Simulation summary

Q: What does r2SCAN give for the 119Sn Mössbauer parameters of tetragonal Ga3Sn (space group I4/mmm)?
A: The isomeric shift of Sn referred to CaSnO3 or SnO2 is 2.61 mm/s, the Sn quadrupole splitting is -0.65 mm/s, the EFG tensor eigenvalue Vzz for Sn is 7.83 ×10²¹ V/m² and the Sn-site field-gradient asymmetry parameter is 0.00.

Task: estimate the r2SCAN result for the 119Sn Mössbauer parameters of orthorhombic Ti3SnC (space group Cmcm).
Answer: isomeric shift of Sn referred to CaSnO3 or SnO2 1.76 mm/s, Sn quadrupole splitting -1.74 mm/s, EFG tensor eigenvalue Vzz for Sn 20.4 ×10²¹ V/m² and Sn-site field-gradient asymmetry parameter 0.44

Task: estimate the r2SCAN result for the 119Sn Mössbauer parameters of tetragonal TaVSn (space group I4mm).
Answer: isomeric shift of Sn referred to CaSnO3 or SnO2 1.51 mm/s, Sn quadrupole splitting 0.73 mm/s, EFG tensor eigenvalue Vzz for Sn -8.76 ×10²¹ V/m² and Sn-site field-gradient asymmetry parameter 0.00

Task: estimate the r2SCAN result for the 119Sn Mössbauer spectrum of Zr3Fe8Sn (space group R3m).
Answer: isomeric shift of Sn referred to CaSnO3 or SnO2 1.41 mm/s, Sn quadrupole splitting 0.13 mm/s, EFG tensor eigenvalue Vzz for Sn -1.60 ×10²¹ V/m² and Sn-site field-gradient asymmetry parameter 0.00

Q: What does r2SCAN give for the 119Sn Mössbauer parameters of orthorhombic MgSnN2 (magnesium tin nitride) (space group Pna21)?
A: The isomeric shift of Sn referred to CaSnO3 or SnO2 is 0.91 mm/s, the Sn quadrupole splitting is 0.17 mm/s, the EFG tensor eigenvalue Vzz for Sn is -1.91 ×10²¹ V/m² and the Sn-site field-gradient asymmetry parameter is 0.79.

Task: estimate the r2SCAN result for the 119Sn Mössbauer parameters of monoclinic Mg3Ag4Sn2 (space group C2/m).
Answer: isomeric shift of Sn referred to CaSnO3 or SnO2 1.97 mm/s, Sn quadrupole splitting -0.93 mm/s, EFG tensor eigenvalue Vzz for Sn 10.9 ×10²¹ V/m² and Sn-site field-gradient asymmetry parameter 0.43

Q: What does r2SCAN+rVV10 give for the 119Sn Mössbauer spectrum of Ca3In3SnBi2 (space group P-62m)?
A: The isomeric shift of Sn referred to CaSnO3 or SnO2 is 2.24 mm/s, the Sn quadrupole splitting is -0.50 mm/s, the EFG tensor eigenvalue Vzz for Sn is 6.07 ×10²¹ V/m² and the Sn-site field-gradient asymmetry parameter is 0.00.

Task: estimate the r2SCAN+rVV10 result for the 119Sn Mössbauer parameters of monoclinic Pd2SnO6 (space group C2/m).
Answer: isomeric shift of Sn referred to CaSnO3 or SnO2 0.45 mm/s, Sn quadrupole splitting -1.33 mm/s, EFG tensor eigenvalue Vzz for Sn 16.0 ×10²¹ V/m² and Sn-site field-gradient asymmetry parameter 0.06

Task: estimate the r2SCAN result for the 119Sn Mössbauer parameters of monoclinic PdSnSb (space group P21/c).
Answer: isomeric shift of Sn referred to CaSnO3 or SnO2 2.29 mm/s, Sn quadrupole splitting -1.56 mm/s, EFG tensor eigenvalue Vzz for Sn 16.6 ×10²¹ V/m² and Sn-site field-gradient asymmetry parameter 0.92

Task: estimate the r2SCAN+rVV10 result for the 119Sn Mössbauer spectrum of Pb2HgSnBr8 (space group P2/m).
Answer: isomeric shift of Sn referred to CaSnO3 or SnO2 4.22 mm/s, Sn quadrupole splitting -0.22 mm/s, EFG tensor eigenvalue Vzz for Sn 2.52 ×10²¹ V/m² and Sn-site field-gradient asymmetry parameter 0.69

Q: What does r2SCAN+rVV10 give for the 119Sn Mössbauer parameters of monoclinic Cs2SnTeSe2 (space group C2/m)?
A: The isomeric shift of Sn referred to CaSnO3 or SnO2 is 1.57 mm/s, the Sn quadrupole splitting is 1.08 mm/s, the EFG tensor eigenvalue Vzz for Sn is -11.7 ×10²¹ V/m² and the Sn-site field-gradient asymmetry parameter is 0.85.

Task: estimate the r2SCAN result for the 119Sn Mössbauer spectrum of MgSnP2O7 (space group P-1).
Answer: isomeric shift of Sn referred to CaSnO3 or SnO2 3.76 mm/s, Sn quadrupole splitting 2.02 mm/s, EFG tensor eigenvalue Vzz for Sn -21.9 ×10²¹ V/m² and Sn-site field-gradient asymmetry parameter 0.85

Q: What does r2SCAN give for the 119Sn Mössbauer parameters of cubic Lu3SnC (space group Pm-3m)?
A: The isomeric shift of Sn referred to CaSnO3 or SnO2 is 1.57 mm/s and the Sn quadrupole splitting is 0.00 mm/s.

Q: What does r2SCAN give for the 119Sn Mössbauer spectrum of Y10Sn3Sb3 (space group P-62m)?
A: The isomeric shift of Sn referred to CaSnO3 or SnO2 is 1.78 mm/s, the Sn quadrupole splitting is -0.82 mm/s, the EFG tensor eigenvalue Vzz for Sn is 9.87 ×10²¹ V/m² and the Sn-site field-gradient asymmetry parameter is 0.09.

Task: estimate the r2SCAN result for the 119Sn Mössbauer parameters of orthorhombic MgGa6Sn (space group Amm2).
Answer: isomeric shift of Sn referred to CaSnO3 or SnO2 2.54 mm/s, Sn quadrupole splitting 0.59 mm/s, EFG tensor eigenvalue Vzz for Sn -7.02 ×10²¹ V/m² and Sn-site field-gradient asymmetry parameter 0.33

Q: What does r2SCAN+rVV10 give for the 119Sn Mössbauer parameters of rhombohedral RbSnSb (space group R3m)?
A: The isomeric shift of Sn referred to CaSnO3 or SnO2 is 2.39 mm/s, the Sn quadrupole splitting is 1.28 mm/s, the EFG tensor eigenvalue Vzz for Sn is -15.5 ×10²¹ V/m² and the Sn-site field-gradient asymmetry parameter is 0.00.

Q: What does r2SCAN give for the 119Sn Mössbauer parameters of hexagonal SrCaNi4Sn2 (space group P-6m2)?
A: The isomeric shift of Sn referred to CaSnO3 or SnO2 is 1.54 mm/s, the Sn quadrupole splitting is -1.87 mm/s, the EFG tensor eigenvalue Vzz for Sn is 22.5 ×10²¹ V/m² and the Sn-site field-gradient asymmetry parameter is 0.00.

Task: estimate the r2SCAN result for the 119Sn Mössbauer parameters of orthorhombic ordered In0.5Ga0.5Sn2 (space group Immm).
Answer: isomeric shift of Sn referred to CaSnO3 or SnO2 2.59 mm/s, Sn quadrupole splitting 0.28 mm/s, EFG tensor eigenvalue Vzz for Sn -3.40 ×10²¹ V/m² and Sn-site field-gradient asymmetry parameter 0.20

Task: estimate the r2SCAN+rVV10 result for the 119Sn Mössbauer parameters of rhombohedral CaSnSe3 (space group R-3).
Answer: isomeric shift of Sn referred to CaSnO3 or SnO2 1.37 mm/s, Sn quadrupole splitting -0.01 mm/s, EFG tensor eigenvalue Vzz for Sn 0.09 ×10²¹ V/m² and Sn-site field-gradient asymmetry parameter 0.00

Task: estimate the r2SCAN result for the 119Sn Mössbauer parameters of tetragonal Li2CuSn2 (space group I41/amd).
Answer: isomeric shift of Sn referred to CaSnO3 or SnO2 1.98 mm/s, Sn quadrupole splitting 1.12 mm/s, EFG tensor eigenvalue Vzz for Sn 11.7 ×10²¹ V/m² and Sn-site field-gradient asymmetry parameter 1

Q: What does r2SCAN give for the 119Sn Mössbauer parameters of tetragonal Sr2Pt4SnSb3 (space group P-4m2)?
A: The isomeric shift of Sn referred to CaSnO3 or SnO2 is 1.87 mm/s, the Sn quadrupole splitting is 1.07 mm/s, the EFG tensor eigenvalue Vzz for Sn is -12.9 ×10²¹ V/m² and the Sn-site field-gradient asymmetry parameter is 0.00.

Q: What does r2SCAN give for the 119Sn Mössbauer parameters of trigonal Ba2Pd4InSn (space group P-3m1)?
A: The isomeric shift of Sn referred to CaSnO3 or SnO2 is 1.66 mm/s, the Sn quadrupole splitting is -1.22 mm/s, the EFG tensor eigenvalue Vzz for Sn is 14.7 ×10²¹ V/m² and the Sn-site field-gradient asymmetry parameter is 0.00.

Task: estimate the r2SCAN result for the 119Sn Mössbauer spectrum of Ti6Sn2Si (space group P-62m).
Answer: isomeric shift of Sn referred to CaSnO3 or SnO2 1.73 mm/s, Sn quadrupole splitting -1.20 mm/s, EFG tensor eigenvalue Vzz for Sn 14.5 ×10²¹ V/m² and Sn-site field-gradient asymmetry parameter 0.00

Task: estimate the r2SCAN+rVV10 result for the 119Sn Mössbauer parameters of monoclinic SnSb3Se6 (space group P21/m).
Answer: isomeric shift of Sn referred to CaSnO3 or SnO2 3.32 mm/s, Sn quadrupole splitting 0.36 mm/s, EFG tensor eigenvalue Vzz for Sn -4.39 ×10²¹ V/m² and Sn-site field-gradient asymmetry parameter 0.00